Calculated properties

1. HfSiO$_{4}$ [I4$_{1}$/amd], Be$_{Hf}$ defect, at the chemical-potential limit giving the lowest formation energy, Δμ(Be) = -4.91 eV, Δμ(Hf) = -9.45 eV (elemental references): r2SCAN with HSE06 band edges + a polaron self-interaction correction (remark: not checked against measurements) formation energy in the -1 charge state with the Fermi level at the valence band maximum 7.39 eV
2. Cu(hfac)(cod) adsorbed on Al/Cu-terminated θ-CuAl2(101), cod: 1,5-cyclooctadiene, hfac: hexafluoroacetylacetonate: rev-vdW-DF2 (remark: this method missed its lab check on binding energies) harmonic Gibbs free energy of adsorption at 10 Pa and 200 °C -0.94 eV, harmonic Gibbs free energy of adsorption at 10 Pa and 300 °C -0.63 eV, harmonic Gibbs free energy of adsorption at 10 Pa and 400 °C -0.33 eV
3. bare β-Ga2O3(010), surface Ga atom (bonded to 5 O; 1.7 Å below the adsorbate-free surface's top heavy atom) beside reacted B2H6 (split into B2H5 (on O) and H (on Ga)), coverage 0.73 per nm²: PBEsol ΔSCF on r2SCAN+rVV10 geometries (remark: its lab check passed, but had no case like this; the surface is metastable, as it has a lower form; its calibration, in a metal, may not carry over; other products may be lower) Ga 2p3/2 BE (vs. E$_{vac}$ of the adsorbate-free surface, one-point calibration to experiment) 1122.96 eV
4. AlP (space group F-43m) doped with Se to 1.5×10²¹ cm⁻³ (6.25% substitution of P), periodic neutral impurities, r2SCAN lattice of the undoped host: r²SCAN (remark: the same calculation in HSE06 missed its lab check) Δm*$_{opt}$/m*$_{opt}$ due to SOC (rigid-band undoped host, same electron count) 0.0 %